DFT results

atomic H adsorbed on amorphous SiO2 with 2.1 OSiMe3 and 2.1 OH per nm², coverage 0.69 per nm² / rev-vdW-DF2//r2SCAN+rVV10 (remark: not checked against measurements; one small patch, and a learned potential made the glass; the surface is metastable, as it has a lower form; at best metastable, as a reacted form is lower in r2SCAN+rVV10) / adsorption energy (negative if bound): -0.10 eV / adsorption energy referenced to half a gas-phase H2 molecule: 2.33 eV
alpha-Al2O3 in R-3c, no. 167, F_{O}–Vac_{Al}, charge 0, spin 1, about C1 symmetry, nucleus: O with 3 Al at 1.87 to 1.94 Å, with the most spin, mean of 2 alike / r2SCAN on HSE06 geometries / ¹⁷O nuclear quadrupole coupling e²Qq/h: -11.5 MHz / net spin within the atom's Voronoi cell: 0.705 electrons
polar orthorhombic (Pca21) ZrO2 with Cd on 3.12% of the cation sites and compensating vacancies on 1.56% of the O sites, stress-free, one quasi-random Zr31CdO63 cell / DFT-r2SCAN (remark: not checked against measurements) / mean electronic dielectric constant: 5.00
diamond cubic Si in Fd-3m, Ti on Si's site, charge -1, spin 1/2, about D2d symmetry, nucleus: Si with 4 Si at 2.35 to 2.36 Å, 7.71 Å from the atom with the most spin, mean of 4 alike / DFT-HSE06 (remark: sensitive to the k-mesh; the isotropic part lacks core polarization) / ²⁹Si HFC Axx (principal value of smallest magnitude): 0.85 MHz / intermediate-magnitude principal value of the ²⁹Si hyperfine tensor: 0.85 MHz / largest-magnitude principal value of the ²⁹Si hyperfine tensor: 1.19 MHz
pair of neutral B and Se atoms in vacuum, lowest-lying state found, central collision (b = 0), energy in the centre-of-mass frame / scalar-relativistic PBE0 (remark: not checked against measurements) / turning-point distance for a collision energy of 1000 eV: 0.3524 angstrom / turning-point distance for a collision energy of 3000 eV: 0.2111 angstrom
β-ZrF4 (100) facet, reaction Zr(Me2amd)* + F* + H(Me2amd)(g) → Zr(Me2amd)2* + HF(g) (Me2amd = N,N'-dimethylacetamidinate) at a top Zr atom (originally bonded to 6 F), cell area 1.54 nm² / rev-vdW-DF2//r2SCAN+rVV10 (remark: not checked against measurements; a state may be metastable) / ligand uptake energy (negative = exothermic): 0.51 eV
elementary step HCO* → CH* + O* at the Al/Rh-terminated (110) surface of RhAl / harmonic transition-state theory on RPBE//rev-vdW-DF2 / log10 of the rate constant of the forward reaction in s⁻¹ at 200 °C: -0.7 / log10 of the rate constant of the forward reaction in s⁻¹ at 300 °C: 1.7 / log10 of the rate constant of the forward reaction in s⁻¹ at 400 °C: 3.3 / common logarithm of the rate constant of the back reaction in s⁻¹ per site, at 300 °C and unit coverages: 2.4
non-crystalline In–Ga–Zn oxide with [In]:[Ga]:[Zn] = 5:1:6, Zn atom (bonded to 4 O at 1.92 to 2.00 Å), quenched sample no. 3, free of defects / r2SCAN with semicore states (remark: such values missed their lab check; a learned potential made the glass) / electric quadrupole interaction constant C_Q(⁶⁷Zn): 11.0 MHz